Simulation summary

* amorphous MgAl2O4, reaction Mg-O + HF → Mg-F + H-O of one molecule with one Mg-O bond, at one 1.96 Å bond picked for a low transition state, with the attacked Mg bonded to 5 O, and the leaving O to 2 Al and 1 Mg at angles of 109° and 133° to the bond, at the transition state: r2SCAN+rVV10 (remark: a learned potential made the glass; other bonds change too; the attacked bond doesn't fully break) distance of the departing oxygen atom from the attacked magnesium atom 2.10 Å, interatomic distance from the attacked Mg center to the F of the reacting molecule 2.58 Å, internuclear distance r from the transferred H to the F of the attacking molecule 1.11 Å, leaving O–transferred H separation 1.29 Å